{"compound": "Hf2TiMo9", "space_group": "#71", "method": "SevenNet-l3i5 (machine-learned potential)", "E_form [eV per atom]": -0.11}
{"compound": "Mn2Pt2Ni5", "space_group": "#12", "method": "PBEsol", "E_form [eV per atom]": -0.03}